With r²SCAN, we obtain for the (101) facet of tetragonal Fe2PtPdNi2 (space group P4/mmm, no. 123) (film thickness 10.2 Å) a magnetization M of 1.42 μB per atom.
Calculations on the (11-20) facet of hexagonal CrN2 (chromium dinitride) (space group P-6m2, no. 187) (film thickness 6.7 Å) with r²SCAN+rVV10 (remark: doubtful) yield a magnetization M of 0.27 μB per atom.
Calculations on the (11-20) surface of FeCo6Pd (space group P3m1) (6.3 Å film) with GGA-PBEsol yield a magnetization M of 1.69 μB per atom.
With BLYP, we obtain for tetragonal RhCo (space group I41/amd, no. 141) a magnetization M of 0.81 μB per atom.
Calculations on the (0001) facet of trigonal Rh7Co2 (space group P-31m, no. 162) (film thickness 12.8 Å) with GGA-PBEsol (remark: not the ground state) yield a magnetization M of 0.61 μB per atom.
Calculations on the (100) facet of tetragonal Fe5Co3 (space group I4/mmm, no. 139) (film thickness 7.9 Å) with HISS (remark: doubtful: the cells may be in different spin or electronic states, so their differences needn't come from the stated change) yield a magnetization M of 2.62 μB per atom.
Calculations on monoclinic BiMnSe3 (space group P21/m, no. 11) with MS1 yield a magnetization M of 0.70 μB per atom.
Calculations on the (10-10) facet of trigonal Mn2Fe3Al4 (space group P-3m1, no. 164) (film thickness 7.1 Å) with PBEsol+SOC yield a magnetization M of 1.10 μB per atom.
Calculations on a thin film exposing the (001) face of Rh2Ni3 (around 13 Å thick, {110} surface in the parent cubic setting) with GGA-PBEsol (remark: doubtful) yield a magnetization M of 0.56 μB per atom.
Calculations on tetragonal U2Rh2In (space group P4/mbm, no. 127) with r²SCAN yield a magnetization M of 0.78 μB per atom.
With HSE, we obtain for the (100) facet of tetragonal Sc4FeRh3 (space group I4/mmm, no. 139) (film thickness 8.9 Å) a magnetization M of 0.16 μB per atom.
Calculations on cubic CoFe (space group Pm-3m, no. 221) with GGA-PBEsol yield a magnetization M of 2.21 μB per atom. Measurements on CoFe (Pm-3m) find a saturation moment per atom of 2.35 μB (CsCl type (B2), atomically ordered).
Calculations on the (100) facet of tetragonal BaFeRhAs2 (space group I-4m2, no. 119) (film thickness 6.0 Å) with HSE yield a magnetization M of 0.52 μB per atom.
With HSE, we obtain for the (110) facet of cubic CoPtZn2 (space group Fm-3m, no. 225) (film thickness 6.2 Å) a magnetization M of 0.47 μB per atom.
With GGA-PBEsol, we obtain for tetragonal Ti2Pd5Cu (space group I4/mmm, no. 139) a magnetization M of 0.12 μB per atom.
Calculations on the (010) facet of orthorhombic MgVO3 (space group Cmcm, no. 63) (film thickness 10.1 Å) with DFT-LDA yield a magnetization M of 0.20 μB per atom.